First-principles data

TiRuPt (Amm2) / r²SCAN / DOS at E_F: 0.71 per eV per atom
K₃NaW₂O₈ (C2/c) / r²SCAN / average net Bader charge per K atom: 0.87 e / average net Bader charge per Na atom: 0.90 e / average net Bader charge per W atom: 2.88 e / average net Bader charge per O atom: -1.16 e
Sr₄GdBiO₈ (P2/m) / r²SCAN / volume per atom: 16.0 Å3/atom
K3Hg4 (Immm) / r²SCAN / ratio of absorption cross-section to particle volume for a small sphere suspended in water at wavelengths of 400 to 700 nm: 25 μm²/μm³ / ratio of absorption cross-section to particle volume for a small sphere suspended in water at wavelengths of 700 to 1350 nm: 26 μm²/μm³
Th₁₁Ru₁₂C₁₈ (I4̄3m) / r²SCAN / DOS at E_F: 0.34 per eV per atom
LaAuSb₂ (P4/nmm) / r2SCAN+rVV10 / ratio of absorption cross-section to particle volume for a small sphere suspended in water at wavelengths of 400 to 700 nm: 12 μm²/μm³ / ratio of absorption cross-section to particle volume for a small sphere suspended in water at wavelengths of 700 to 1350 nm: 5.6 μm²/μm³
DyCd₂ (P6/mmm) / r²SCAN / V_zz(Cd): 13.5 ×10²¹ V/m² / Cd quadrupolar asymmetry parameter η_Q: 0.00
FeGeOSe (Pca21) / r2SCAN shifted to the HSE06 gap / theoretical absorption onset energy minus bandgap: 0.18 eV / direct absorption onset at α = 10 μm⁻¹: 2.59 eV / α_dir(589 nm): 0.00 per μm / ideal solar cell efficiency η (thickness L = 0.5 μm, direct absorption): 13.7 %
NaIr₃B₂ (P6/mmm) / r²SCAN / volume per atom: 13.0 Å3/atom
Ba2Bi2O2S3 (C2/m) / r2SCAN+rVV10 / shortest Bi–O distance: 2.07 Å / shortest Ba–O distance: 2.58 Å / shortest Bi–S distance: 2.79 Å
Ba₇Ir(BO₃)₆ (R3̄) / r2SCAN shifted to the HSE06 gap / n_o(589 nm): 1.86 / refractive index along the c axis at 589 nm: 1.89
Ba2MgAu3Bi4 (P-4m2) / r2SCAN+rVV10 / average interband ε₂ between 800 and 2500 nm: 17